First-principles data

When Bi2Nb2TeSe7 (Pm) is calculated with SCAN (remark: doubtful: it includes the strain energy of another functional's geometry), the formation energy referenced to the Pmn21 phases of BiNbTe4 and BiNbSe4 is 3.140 meV/atom.